DFT-r2SCAN gives Ni2Al5(1 0 0) in C2/m, No. 12 (film 8.9 angstroms in thickness) (remark: doubtful: it includes the strain energy of another functional's geometry) a surface energy σ of 1.18 J/m2.
DFT-PBE gives a neutral vacancy on the N sublattice (next to 2 Nb and 4 Ta) in TaNbN2 in Pmm2, No. 25 (32-atom simulation cell, with respect to the elemental phases) a defect formation enthalpy ΔHf of 4.53 eV.
DFT-PBE gives alpha-cristobalite germanium(IV) oxide(1 0 0) in P41212, No. 92 (film 5.0 angstroms in thickness) a surface energy σ of 0.45 J/m2.
PET-OMAD-S (machine-learned potential) gives rock-salt zirconium(III) nitride(1 1 0) in Fm-3m, No. 225 (film 6.5 angstroms in thickness) a surface energy σ of 2.88 J/m2.
MACE-MPA-0 (machine-learned potential) predicts that a neutral vacancy on the Mo sublattice (site 2 of 2) in WMo3C4 in Pmm2, No. 25 (32-atom simulation cell, with respect to the elemental phases) has a defect formation enthalpy ΔHf of 4.28 eV.
DFT-PBEsol predicts that a Fe atom occupying an Ir lattice site in rutile iridium(IV) oxide (on 1 of 8 sublattice sites) has an average DOS within approximately ±0.4 eV of the Fermi level of 0.492 states/eV per atom, an electron spin polarization in an energy window around EF of -3.46 %, a net magnetic moment of the simulation cell (spin only) of 1.014 Bohr magnetons and a maximum local spin moment of 0.971 Bohr magnetons.
PET-OMAD-S (machine-learned potential) gives Sc3Ta3Ga2N2 in Amm2, No. 38 an arithmetic mean of the Voigt and Reuss shear moduli of 76.28 GPa, a polycrystalline Young's modulus (Hill) of 194.6 GPa, a max. Γ phonon freq. (computed cell) of 548.4 cm-1, a polycrystalline Poisson's ratio ν (Hill average) of 0.275, a vL (polycrystal) of 5.138 km s⁻¹ and a speed of sound (shear waves, polycrystal) of 2.861 km s⁻¹.
BLYP gives an In atom occupying a Zr lattice site (8-fold site) in Zr3GeO8 in I-42m, No. 121 (on 1 of 6 sublattice sites) a maximum local spin moment of 0.077 Bohr magnetons.
DFT-r2SCAN predicts that N substituting for C in Nb4C2PS in P-6m2 (under +2.4% of biaxial strain in the (0001) plane, 1 in 8) has an average DOS within approximately ±0.4 eV of the Fermi level of 0.385 states/eV per atom.
DFT-PBE gives Rb4F2BrCl in P4/m, No. 83 (remark: doubtful: the cell and its end members may not have kept one structure) a mixing energy relative to Rb2FBr and Rb2FCl in the P4/mbm structure of 1.842 meV atom⁻¹.
PBE+D3(BJ) predicts that a neutral F interstitial in O1-NiO2 in P-3m1 (27-atom cell) has a max. displacement of host atoms of 0.229 Å.
r2SCAN+rVV10 predicts that a sheet of GST-124 in R3m, No. 160 (layer count 1) (remark: doubtful) has an ionization potential (IP) of 4.65 eV.